Relaxed structures from a DFT study of an ordered monolayer of the thiol C10H5F17S (R-SH → RS* + H*, R = 1H,1H,2H,2H-perfluorodecyl, H* on a surface anion) on bare MgO(100)

They can include metastable forms, forms that only their symmetry keeps from distorting, and reference structures, such as a clean host or a free molecule. Many lattices were held, and may come from another functional. Learned potentials proposed many of the starting structures, and made any amorphous part.

A slab (20 C, 34 F, 10 H, 18 Mg, 18 O and 2 S atoms), relaxed in rev-vdW-DF2 with the first 12 atoms held:
102
Lattice="5.9328 0 0 0 8.8991 0 0 0 36" pbc="T T F"
O 1.464 1.476 1
O 4.431 1.476 1
Mg 2.948 2.96 1.04
Mg 5.915 2.96 1.04
O 1.464 4.442 1
O 4.431 4.442 1
Mg 2.948 5.926 1.04
Mg 5.915 5.926 1.04
O 1.464 7.408 1
O 4.431 7.408 1
Mg 2.948 8.892 1.04
Mg 5.915 8.892 1.04
Mg 1.457 1.487 3.096
Mg 4.431 4.451 3.146
O 2.947 5.928 3.141
O 5.915 5.929 3.135
Mg 1.474 7.396 3.145
Mg 4.424 7.39 3.133
O 2.938 0.004 3.156
O 5.927 0.003 3.153
Mg 4.439 1.485 3.158
O 2.939 2.943 3.158
O 5.92 2.947 3.169
Mg 1.462 4.443 3.158
Mg 2.991 3.019 5.243
O 1.463 4.429 5.246
Mg 5.92 5.921 5.233
Mg 3.005 8.826 5.244
Mg 5.875 8.838 5.227
O 4.428 1.464 5.275
O 4.417 4.473 5.26
O 1.456 7.42 5.283
O 4.447 7.399 5.258
O 1.52 1.395 5.375
Mg 5.833 3.045 5.409
Mg 2.941 5.919 5.362
H 1.372 1.717 6.368
H 5.741 0.421 7.866
S 0.676 2.725 7.851
S 2.805 6.254 8.082
H 1.513 5.86 8.212
H 3.225 3.917 8.525
C 5.772 1.261 8.586
H 4.729 1.526 8.816
H 4.608 4.965 8.948
C 3.515 4.855 9.02
H 1.61 0.531 9.626
C 0.577 0.837 9.855
F 0.003 7.398 9.911
H 0.637 1.701 10.534
H 1.931 4.837 10.501
C 3.032 4.884 10.468
C 5.841 8.603 10.609
F 3.163 2.511 10.672
F 4.495 8.839 10.777
H 3.347 5.812 10.969
C 3.559 3.7 11.258
F 4.942 3.689 11.27
F 1.875 8.044 11.793
C 0.567 8.401 12.012
F 0.085 6.11 12.422
F 0.546 0.719 12.64
F 1.672 3.601 12.669
C 3.038 3.705 12.731
C 5.86 7.351 12.981
F 3.333 1.372 13.123
F 4.527 7.612 13.098
F 3.356 4.925 13.269
C 3.585 2.59 13.686
F 4.934 2.755 13.8
F 1.897 7.104 14.296
C 0.561 7.343 14.423
F 0.158 5.035 14.903
F 1.616 2.383 15.024
F 0.378 8.575 14.984
C 2.956 2.615 15.129
C 5.881 6.285 15.41
F 4.541 6.513 15.504
F 3.365 0.313 15.597
F 3.155 3.859 15.657
C 3.556 1.557 16.126
F 4.893 1.786 16.261
F 1.911 6.155 16.765
C 0.562 6.329 16.858
F 0.402 4.007 17.396
F 0.311 7.55 17.417
F 1.586 1.291 17.457
C 2.914 1.587 17.562
C 0 5.236 17.829
F 4.569 5.279 17.836
F 3.052 2.843 18.082
F 3.512 8.218 18.07
C 3.553 0.583 18.583
F 4.852 0.936 18.805
C 0.466 5.387 19.318
F 1.808 5.526 19.404
F 1.582 0.064 19.868
F 5.809 6.452 19.903
C 2.843 0.532 19.977
F 0.102 4.271 19.992
F 2.811 1.753 20.557
F 3.544 8.592 20.777

A slab (20 C, 34 F, 10 H, 18 Mg, 18 O and 2 S atoms), relaxed in rev-vdW-DF2 with the first 12 atoms held:
102
Lattice="5.9328 0 0 0 8.8991 0 0 0 36" pbc="T T F"
O 1.464 1.476 1
O 4.431 1.476 1
Mg 2.948 2.96 1.04
Mg 5.915 2.96 1.04
O 1.464 4.442 1
O 4.431 4.442 1
Mg 2.948 5.926 1.04
Mg 5.915 5.926 1.04
O 1.464 7.408 1
O 4.431 7.408 1
Mg 2.948 8.892 1.04
Mg 5.915 8.892 1.04
O 2.935 0.002 3.146
Mg 1.453 1.471 3.096
Mg 4.443 1.471 3.145
O 2.936 2.953 3.148
Mg 4.428 4.454 3.139
O 5.916 5.921 3.141
Mg 4.431 7.399 3.142
O 5.925 0 3.163
O 5.928 2.954 3.162
Mg 1.468 4.448 3.15
O 2.945 5.922 3.15
Mg 1.463 7.407 3.156
O 4.42 1.485 5.205
Mg 3.003 3.013 5.226
Mg 5.92 5.924 5.237
Mg 3.001 8.841 5.222
Mg 5.858 3.01 5.299
O 1.458 4.422 5.294
O 4.437 4.455 5.278
O 1.461 7.428 5.274
O 4.425 7.384 5.254
O 1.564 1.499 5.364
Mg 2.941 5.925 5.354
Mg 5.844 8.812 5.376
H 1.176 1.433 6.337
S 5.766 1.158 7.718
S 2.987 6.17 8.093
H 4.068 3.987 8.219
H 4.2 6.768 8.21
H 2.007 0.583 8.717
H 2.425 4.046 8.906
C 3.396 4.568 8.869
C 1.004 0.838 9.098
H 0.539 7.642 9.495
H 1.095 1.764 9.682
C 0.483 8.618 10.007
H 5.071 4.876 10.243
C 3.979 4.73 10.279
H 5.366 8.812 10.282
F 4.085 2.353 10.494
H 3.539 5.602 10.788
F 2.633 8.298 11.006
C 3.667 3.509 11.126
F 2.297 3.409 11.279
C 1.295 8.546 11.287
F 1.062 6.221 11.703
F 1.238 0.862 11.935
F 5.682 3.458 12.35
C 0.819 7.446 12.289
F 5.398 7.575 12.446
C 4.33 3.56 12.538
F 4.051 1.24 12.99
F 4.058 4.794 13.073
F 2.843 7.32 13.522
C 3.864 2.468 13.561
C 1.499 7.475 13.704
F 2.537 2.659 13.799
F 1.191 5.15 14.179
F 1.261 8.695 14.267
F 0.005 2.242 14.718
C 0.997 6.388 14.722
C 4.618 2.492 14.94
F 5.596 6.583 14.923
F 4.237 0.193 15.468
F 4.485 3.742 15.48
F 3.055 6.213 15.919
C 4.08 1.447 15.988
C 1.725 6.435 16.118
F 2.755 1.68 16.198
F 1.435 4.131 16.663
F 1.556 7.68 16.654
F 0.209 1.305 17.195
C 1.209 5.382 17.163
F 5.801 5.552 17.346
C 4.805 1.494 17.381
F 4.604 2.728 17.937
F 4.619 8.075 17.935
C 4.307 0.419 18.407
F 3.242 5.317 18.429
F 2.955 0.514 18.556
C 1.895 5.475 18.57
F 1.645 6.7 19.118
F 1.642 3.153 19.171
C 1.415 4.409 19.612
F 0.343 0.481 19.799
C 4.927 0.535 19.839
F 0.099 4.551 19.884
F 4.55 1.685 20.442
F 4.475 8.394 20.579
F 2.115 4.595 20.756

A slab (20 C, 34 F, 10 H, 18 Mg, 18 O and 2 S atoms), relaxed in rev-vdW-DF2 with the first 12 atoms held:
102
Lattice="2.9664 8.8991 0 -5.9328 0 0 0 0 36" pbc="T T F"
O -4.468 1.476 1
O -1.502 1.476 1
Mg -2.985 2.96 1.04
Mg -0.018 2.96 1.04
O -1.502 4.442 1
O 1.464 4.442 1
Mg -2.985 5.926 1.04
Mg -0.018 5.926 1.04
O -1.502 7.408 1
O 1.465 7.408 1
Mg -0.018 8.892 1.04
Mg 2.948 8.892 1.04
Mg -4.465 1.466 3.144
Mg -1.498 4.431 3.09
Mg -1.499 7.423 3.148
Mg 1.459 7.433 3.132
O -0.021 8.885 3.138
O 2.948 8.887 3.134
Mg -1.503 1.475 3.157
O -2.976 2.98 3.163
O -0.024 2.979 3.168
Mg 1.462 4.432 3.157
O -2.977 5.912 3.156
O -0.028 5.913 3.159
O -4.466 1.456 5.24
O -1.501 1.489 5.217
Mg -3.033 5.989 5.236
Mg 0.025 5.99 5.229
Mg -0.02 0.004 5.251
Mg -3.03 2.889 5.279
O 1.47 4.455 5.293
O -1.516 7.385 5.269
O 1.469 7.425 5.278
Mg 0.057 2.882 5.369
O -1.524 4.527 5.392
Mg -0.027 8.895 5.37
H -1.456 4.2 6.375
S -1.13 2.824 7.762
S -3.355 0.112 8.031
H -2.356 1.073 8.188
H 1.474 7.471 8.226
H -0.12 6.694 8.326
C 0.478 7.546 8.69
H -1.018 4.738 9.289
C -0.887 3.649 9.379
H 1.27 3.973 9.63
H -5.172 2.273 9.775
H -1.694 3.283 10.031
C 0.474 3.311 10.009
C 0.549 7.495 10.224
F -0.524 0.061 10.278
F -3.113 6.783 10.31
H 0.254 6.504 10.594
H -0.143 8.225 10.673
C 1.941 7.764 10.754
C 0.375 3.432 11.518
F -3.582 2.162 11.874
F -3.413 4.369 11.871
F -0.192 4.65 11.86
F -0.473 2.461 12.007
C -4.197 3.32 12.276
C 1.945 7.816 12.32
F -1.848 8.807 12.617
F -1.658 0.075 12.669
F -1.974 6.599 12.692
F 1.188 6.767 12.767
C -2.604 7.753 13.049
C -4.3 3.327 13.844
F -5.047 2.251 14.221
F -2.162 4.318 14.247
F 0.979 4.462 14.224
F -2.295 2.109 14.275
C -2.935 3.26 14.621
C -2.712 7.795 14.622
F -0.352 0.06 14.981
F -0.741 6.512 15.034
F -3.497 6.755 15.027
F -0.541 8.717 14.987
C -1.34 7.684 15.383
C -3.101 3.284 16.187
F -3.724 4.442 16.548
F -3.89 2.234 16.551
F -1.106 2.041 16.67
F -0.966 4.246 16.651
C -1.758 3.192 16.997
C -1.468 7.727 16.952
F -2.063 8.898 17.315
F 0.533 6.463 17.364
F -2.261 6.696 17.366
F 0.688 8.672 17.368
C -0.102 7.617 17.715
C -1.95 3.216 18.554
F -2.821 2.235 18.935
F -2.466 4.42 18.925
F 0.353 3.815 18.974
F -0.214 1.71 19.252
C -0.21 7.614 19.278
C -0.636 2.985 19.374
F -0.826 6.497 19.72
F -0.885 8.69 19.735
F 1.046 7.643 19.785
F -0.9 3.227 20.68

A slab (20 C, 34 F, 10 H, 21 Mg, 21 O and 2 S atoms), relaxed in rev-vdW-DF2 with the first 14 atoms held:
108
Lattice="-8.8991 2.9664 0 -2.9664 -5.9328 0 0 0 36" pbc="T T F"
O -4.468 -4.457 1
Mg -8.917 -2.973 1.04
Mg -5.951 -2.973 1.04
Mg -2.985 -2.973 1.04
O -10.401 -1.491 1
O -7.435 -1.491 1
O -4.468 -1.491 1
O -1.502 -1.491 1
Mg -8.917 -0.007 1.04
Mg -5.951 -0.007 1.04
Mg -2.985 -0.007 1.04
Mg -0.018 -0.007 1.04
O -7.435 1.476 1
O -4.468 1.476 1
O -8.914 -2.973 3.143
O -5.955 -2.973 3.142
Mg -7.434 -1.489 3.136
Mg -4.463 -1.496 3.144
O -8.915 -0.01 3.144
O -5.95 -0.007 3.138
O -2.987 -0.004 3.14
Mg -7.438 1.481 3.144
Mg -4.467 1.475 3.134
Mg -4.458 -4.457 3.152
O -2.986 -2.973 3.154
Mg -10.41 -1.487 3.155
Mg -1.501 -1.491 3.152
O -0.015 -0.007 3.155
Mg -8.912 -2.975 5.228
Mg -5.951 -2.975 5.233
Mg -8.916 -0.004 5.235
Mg -5.95 -0.009 5.23
Mg -2.981 -0.006 5.225
O -4.483 -4.453 5.289
Mg -2.989 -2.967 5.314
O -10.384 -1.489 5.307
O -7.432 -1.494 5.298
O -4.48 -1.477 5.287
O -1.504 -1.489 5.274
Mg -0.019 -0.006 5.308
O -7.414 1.462 5.28
O -4.467 1.476 5.301
H -9.889 -1.948 7.944
S -8.722 2.376 7.986
S -3.1 -2.859 8.188
H -3.864 -0.551 8.153
H -9.343 -3.607 8.318
H -5.153 -1.737 8.364
H -1.892 -2.302 8.454
H -3.574 -5.604 8.604
C -10.104 -2.843 8.55
C -4.147 -1.456 8.712
F -8.417 -0.872 9.865
C -10.15 -2.529 10.043
F -2.785 0.704 10.08
H -10.934 -1.78 10.239
C -4.205 -1.2 10.222
H -5.072 -0.554 10.446
F -7.837 -2.929 10.464
H -10.398 -3.433 10.622
C -8.84 -1.982 10.579
F -1.83 -1.236 10.59
H -4.341 -2.143 10.775
C -2.982 -0.487 10.764
F -4.09 -4.705 12.115
C -8.977 -1.563 12.077
F -9.989 -0.64 12.149
C -3.071 -0.164 12.285
F -7.506 0.304 12.258
F -6.628 -1.715 12.512
F -4.041 0.789 12.465
F -9.358 -2.683 12.769
C -7.722 -0.942 12.783
F -3.456 -1.311 12.93
C -1.741 0.333 12.95
F -0.914 -0.739 13.121
F -5.338 -3.621 14.123
C -4.924 -4.904 14.342
F -2.564 -4.593 14.429
C -7.872 -0.835 14.351
F -9.06 -0.225 14.639
F -6.794 1.265 14.638
F -5.533 -0.569 14.722
F -7.886 -2.105 14.847
F -2.927 0.358 15.025
C -6.737 -0.027 15.072
C -3.633 -4.877 15.228
F -3.414 -2.586 15.831
F -0.495 -0.181 15.778
C -3.684 -3.807 16.377
C -6.822 -0.013 16.642
F -8.114 -4.207 16.662
F -4.941 -3.783 16.913
F -10.36 -1.483 16.982
F -7.923 0.707 17.009
F -6.957 -1.286 17.113
F -4.551 -0.31 17.307
C -5.556 0.611 17.333
C -2.662 -4.09 17.53
F -1.805 -1.859 17.85
F -3.132 -5.12 18.289
C -2.399 -2.887 18.492
C -5.779 1.024 18.827
F -6.565 2.117 18.915
F -3.562 -2.457 19.035
F -4.579 1.311 19.38
F -10.48 -0.337 19.485
F -6.348 0.012 19.521

A slab (20 C, 34 F, 10 H, 21 Mg, 21 O and 2 S atoms), relaxed in rev-vdW-DF2 with the first 14 atoms held:
108
Lattice="-8.8991 2.9664 0 -2.9664 -5.9328 0 0 0 36" pbc="T T F"
O -4.468 -4.457 1
Mg -8.917 -2.973 1.04
Mg -5.951 -2.973 1.04
Mg -2.985 -2.973 1.04
O -10.401 -1.491 1
O -7.435 -1.491 1
O -4.468 -1.491 1
O -1.502 -1.491 1
Mg -8.917 -0.007 1.04
Mg -5.951 -0.007 1.04
Mg -2.985 -0.007 1.04
Mg -0.018 -0.007 1.04
O -7.435 1.476 1
O -4.468 1.476 1
Mg -4.464 -4.471 3.145
O -5.945 -2.981 3.138
Mg -7.437 -1.496 3.139
Mg -4.473 -1.492 3.134
Mg -1.49 -1.488 3.108
O -5.946 -0.009 3.134
Mg -4.482 1.489 3.138
O -8.916 -2.967 3.151
O -2.981 -2.966 3.153
Mg -10.395 -1.5 3.159
O -8.927 0.004 3.152
O -2.979 -0.02 3.15
O -0.029 -0.011 3.175
Mg -7.433 1.491 3.16
Mg -5.959 -2.967 5.235
Mg -3.049 -3.021 5.237
Mg -8.852 -0.066 5.247
Mg -5.95 -0.001 5.235
Mg -3.045 0.04 5.227
O -7.441 1.456 5.249
O -4.488 -4.475 5.285
O -7.402 -1.492 5.259
O -4.468 -1.493 5.287
O -1.598 -1.524 5.323
O -10.387 -1.442 5.277
O -4.467 1.475 5.271
Mg -8.902 -2.983 5.373
Mg -11.793 -2.908 5.401
H -1.263 -1.421 6.326
H -7.056 -1.281 7.781
S -9.15 2.01 7.831
S -8.867 -2.873 8.119
H -9.723 -1.829 8.223
H -4.766 -5.062 8.275
H -2.594 -0.711 8.483
C -7.349 -1.965 8.591
H -6.576 -2.745 8.69
C -1.668 -0.145 8.686
H -8.163 -0.322 9.757
F -5.56 0.124 9.765
C -7.548 -1.224 9.914
F -3.372 -3.904 10.028
C -1.526 -0.077 10.208
F -11.022 -2.715 10.476
C -6.232 -0.806 10.543
H -8.066 -1.874 10.638
H -1.372 -1.082 10.631
H -2.462 0.321 10.64
C -3.365 -5.12 10.696
F -5.392 -1.898 10.66
F -7.371 0.793 11.877
F -1.678 -3.228 12.044
C -6.436 -0.203 11.968
F -4.895 1.613 12.12
C -3.452 -4.827 12.226
F -4.502 -3.973 12.449
F -4.097 -0.428 12.443
F -6.949 -1.208 12.746
C -5.165 0.392 12.675
C -2.164 -4.21 12.866
F -0.743 -0.079 12.868
F -10.117 -2.223 12.978
F -2.959 -2.348 14.137
C -5.336 0.544 14.234
C -2.402 -3.586 14.289
F -8.991 -0.042 14.3
F -7.159 -3.321 14.497
F -6.509 1.204 14.474
F -2.995 0.738 14.64
F -5.406 -0.709 14.766
F -3.265 -4.38 14.984
C -4.186 1.328 14.957
C -9.985 -0.481 15.124
F -9.652 -1.712 15.611
F -1.058 -1.177 15.835
C -10.099 0.525 16.324
F -5.574 -2.827 16.537
C -4.292 1.373 16.526
F -7.817 0.013 16.841
F -8.362 -3.83 16.867
F -2.436 -2.555 16.898
F -4.435 0.109 17.019
F -5 -4.853 17.237
C -6 -3.926 17.224
C -9.02 0.281 17.433
F -8.257 2.54 17.785
F -9.398 -0.794 18.181
C -8.802 1.478 18.413
C -6.242 -3.482 18.703
F -7.033 -2.391 18.763
F -1.078 -1.119 18.973
F -5.048 -3.175 19.262
F -6.811 -4.481 19.417
F -7.958 1.082 19.395

A slab (20 C, 34 F, 10 H, 21 Mg, 21 O and 2 S atoms), relaxed in rev-vdW-DF2 with the first 14 atoms held:
108
Lattice="-8.8991 2.9664 0 -2.9664 -5.9328 0 0 0 36" pbc="T T F"
O -4.468 -4.457 1
Mg -8.917 -2.973 1.04
Mg -5.951 -2.973 1.04
Mg -2.985 -2.973 1.04
O -10.401 -1.491 1
O -7.435 -1.491 1
O -4.468 -1.491 1
O -1.502 -1.491 1
Mg -8.917 -0.007 1.04
Mg -5.951 -0.007 1.04
Mg -2.985 -0.007 1.04
Mg -0.018 -0.007 1.04
O -7.435 1.476 1
O -4.468 1.476 1
Mg -4.466 -4.462 3.142
O -5.947 -2.977 3.143
O -2.986 -2.971 3.145
Mg -10.396 -1.499 3.15
Mg -7.437 -1.496 3.145
Mg -4.47 -1.49 3.137
Mg -1.499 -1.49 3.135
O -8.921 -0.003 3.141
O -5.948 -0.008 3.142
O -2.983 -0.011 3.146
Mg -4.476 1.484 3.146
O -8.916 -2.973 3.156
O -0.023 -0.009 3.158
Mg -7.429 1.485 3.154
Mg -5.952 -2.972 5.237
Mg -3.002 -2.987 5.238
Mg -8.9 -0.032 5.218
Mg -5.948 -0.001 5.241
Mg -3.001 0.005 5.233
O -4.474 -4.462 5.297
Mg -11.855 -2.95 5.29
O -10.401 -1.469 5.277
O -7.414 -1.483 5.273
O -4.466 -1.492 5.295
O -1.521 -1.5 5.31
O -7.444 1.462 5.284
O -4.459 1.471 5.289
Mg -8.91 -2.974 5.357
H -1.046 -1.327 6.923
H -7.074 -1.192 7.854
S -9.252 2.026 8.096
S -8.899 -2.762 8.164
H -9.725 -1.688 8.169
H -4.768 -4.936 8.321
H -2.692 -0.53 8.586
C -7.381 -1.875 8.66
H -6.618 -2.665 8.752
C -1.758 0.01 8.809
F -5.624 0.256 9.817
H -8.219 -0.266 9.862
C -7.572 -1.15 9.993
F -3.351 -3.771 10.125
C -1.662 0.157 10.326
F -11.14 -2.677 10.557
C -6.255 -0.698 10.6
H -8.057 -1.821 10.721
F -5.382 -1.768 10.69
H -2.563 0.679 10.691
C -3.429 -4.979 10.799
H -1.632 -0.83 10.814
C -6.446 -0.109 12.032
F -7.386 0.884 11.958
F -1.639 -3.154 12.122
F -7.861 -4.23 12.179
C -3.472 -4.687 12.328
F -4.109 -0.34 12.521
F -4.493 -3.803 12.566
C -5.175 0.487 12.742
F -6.946 -1.123 12.806
C -2.157 -4.112 12.953
F -0.788 0.066 12.968
F -10.145 -2.157 13.066
F -2.892 -2.217 14.204
C -5.348 0.652 14.3
C -2.376 -3.47 14.371
F -8.948 -0.007 14.385
F -6.515 1.322 14.535
F -7.176 -3.212 14.567
F -3.001 0.854 14.691
F -5.427 -0.597 14.84
C -7.16 -4.498 15.02
F -3.268 -4.229 15.069
C -9.96 -0.398 15.211
F -9.672 -1.632 15.718
F -0.98 -1.083 15.88
C -10.048 0.631 16.393
C -7.255 -4.465 16.59
F -5.597 -2.707 16.62
F -8.364 -3.75 16.941
F -7.775 0.084 16.917
F -2.386 -2.413 16.97
F -4.416 0.199 17.074
F -4.984 -4.738 17.266
C -5.998 -3.827 17.286
C -8.973 0.384 17.505
F -8.181 2.638 17.817
F -9.371 -0.673 18.268
C -8.734 1.593 18.466
C -6.227 -3.421 18.78
F -7.049 -2.355 18.876
F -1.003 -0.98 19.025
F -5.033 -3.092 19.323
F -7.891 1.201 19.448
F -6.755 -4.451 19.479

A slab (10 C, 17 F, 5 H, 12 Mg, 12 O and 1 S atoms), relaxed in rev-vdW-DF2 with the first 8 atoms held:
57
Lattice="5.9328 0 0 0 5.9328 0 0 0 36" pbc="T T F"
O 1.464 1.476 1
O 4.431 1.476 1
Mg 2.948 2.96 1.04
Mg 5.915 2.96 1.04
O 1.464 4.442 1
O 4.431 4.442 1
Mg 2.948 5.926 1.04
Mg 5.915 5.926 1.04
Mg 1.468 1.479 3.145
Mg 4.429 1.479 3.146
O 5.914 2.961 3.145
Mg 1.468 4.439 3.147
Mg 4.428 4.439 3.146
O 2.949 5.925 3.142
O 5.915 5.925 3.14
O 2.949 2.959 3.156
Mg 5.919 2.956 5.237
Mg 2.945 5.929 5.228
Mg 5.92 5.93 5.236
O 1.46 1.469 5.287
O 4.44 1.467 5.287
Mg 2.947 2.95 5.317
O 4.437 4.45 5.302
O 1.46 4.45 5.289
H 4.488 4.599 7.667
S 2.796 3.01 8.118
C 4.314 3.943 8.536
H 3.214 1.804 8.567
H 5.154 3.236 8.591
F 5.634 0.534 9.074
C 4.172 4.734 9.839
H 3.303 5.413 9.797
C 5.414 5.563 10.106
F 0.598 4.752 10.161
H 4.016 4.058 10.693
F 1.266 1.847 10.951
F 4.412 1.453 11.241
C 5.333 0.449 11.437
C 0.742 1.077 11.951
F 1.612 0.06 12.228
F 4.855 5.553 12.412
F 2.514 3.32 12.828
F 5.703 3.006 12.968
C 0.6 1.957 13.249
C 1.956 2.538 13.799
F 2.799 1.5 14.07
F 0.033 1.193 14.226
F 3.707 4.799 14.712
F 0.977 4.452 14.846
C 1.81 3.402 15.107
C 3.161 3.981 15.654
F 4.026 2.955 15.91
F 1.256 2.631 16.088
F 2.187 5.851 16.823
C 3.041 4.815 16.973
F 4.267 5.304 17.27
F 2.621 4.045 17.999

A slab (10 C, 17 F, 5 H, 12 Mg, 12 O and 1 S atoms), relaxed in rev-vdW-DF2 with the first 8 atoms held:
57
Lattice="5.9328 0 0 0 5.9328 0 0 0 36" pbc="T T F"
O 1.464 1.476 1
O 4.431 1.476 1
Mg 2.948 2.96 1.04
Mg 5.915 2.96 1.04
O 1.464 4.442 1
O 4.431 4.442 1
Mg 2.948 5.926 1.04
Mg 5.915 5.926 1.04
Mg 1.47 1.474 3.147
Mg 4.428 1.474 3.147
O 2.948 2.959 3.147
O 5.916 2.96 3.14
Mg 1.47 4.443 3.147
Mg 4.427 4.443 3.146
O 5.916 5.924 3.141
O 2.948 5.925 3.157
Mg 2.952 2.96 5.247
Mg 5.913 2.959 5.241
Mg 5.912 5.921 5.218
O 1.456 1.481 5.299
O 4.444 1.481 5.284
O 1.459 4.436 5.298
O 4.439 4.437 5.293
Mg 2.955 5.923 5.319
H 0.451 0.535 7.776
S 2.783 0.514 8.056
H 1.013 4.812 8.106
C 1.098 5.86 8.431
H 3.422 5.494 8.783
F 5.553 2.157 9.34
C 0.649 0.058 9.887
H 5.666 5.388 10.014
C 0.322 1.48 10.324
F 1.463 2.218 10.567
H 1.398 5.584 10.585
F 4.131 3.469 11.222
F 4.27 0.724 11.382
C 5.388 1.484 11.626
C 4.91 2.872 12.177
F 0.075 3.656 12.396
F 0.199 0.864 12.596
F 2.697 4.672 13.074
F 3.041 1.931 13.342
C 4.092 2.784 13.523
C 3.519 4.157 14.035
F 4.565 5.012 14.23
F 4.917 2.276 14.483
F 1.421 0.111 14.965
F 1.611 3.26 15.161
C 2.697 4.06 15.375
C 2.185 5.438 15.918
F 3.257 0.302 16.206
F 3.48 3.494 16.338
F 0.182 4.651 17.001
C 1.312 5.359 17.214
F 0.97 0.688 17.564
F 1.997 4.798 18.233

A slab (10 C, 17 F, 5 H, 12 Mg, 12 O and 1 S atoms), relaxed in rev-vdW-DF2 with the first 8 atoms held:
57
Lattice="5.9328 0 0 0 5.9328 0 0 0 36" pbc="T T F"
O 1.464 1.476 1
O 4.431 1.476 1
Mg 2.948 2.96 1.04
Mg 5.915 2.96 1.04
O 1.464 4.442 1
O 4.431 4.442 1
Mg 2.948 5.926 1.04
Mg 5.915 5.926 1.04
Mg 1.469 1.474 3.144
Mg 4.429 1.473 3.147
O 2.949 2.957 3.144
O 5.915 2.956 3.141
Mg 1.468 4.444 3.146
Mg 4.43 4.445 3.144
O 5.915 5.928 3.143
O 2.948 5.927 3.155
Mg 2.954 2.964 5.234
Mg 5.914 2.963 5.245
Mg 5.917 5.923 5.227
O 1.461 1.482 5.317
O 4.438 1.481 5.291
O 1.457 4.433 5.269
O 4.443 4.437 5.285
Mg 2.948 5.922 5.313
H 1.74 1.717 7.62
S 3.208 5.292 8
H 4.398 5.901 8.187
F 0.487 3.575 8.573
C 1.971 1.759 8.706
H 2.836 2.431 8.833
C 2.26 0.348 9.213
F 5.565 1.616 9.178
C 0.754 2.429 9.306
H 1.323 5.721 9.342
H 2.789 0.338 10.175
F 5.033 4.442 10.554
C 0.843 2.834 10.812
F 1.886 3.713 10.943
C 5.478 3.479 11.416
F 1.135 1.713 11.543
F 4.528 2.499 11.515
F 3.699 5.498 12.5
F 0.58 5.201 12.693
C 5.65 4.152 12.826
C 4.298 4.694 13.431
F 0.255 3.241 13.687
F 3.485 3.629 13.688
F 2.486 0.923 14.407
F 5.243 0.68 14.503
C 4.45 5.529 14.752
C 3.093 0.127 15.335
F 2.275 5.003 15.619
F 5.053 4.745 15.693
F 3.961 2.085 16.434
C 3.222 0.975 16.644
F 1.978 1.35 17.024
F 3.781 0.254 17.639
